DFT results

Crystal; Method; Remark; Migration energy of the substitutional hafnium–ruthenium vacancy complex [eV]
Hf diffusion in bulk Ru; GGA-PBEsol; the same calculation in r2SCAN missed its lab check; 2.42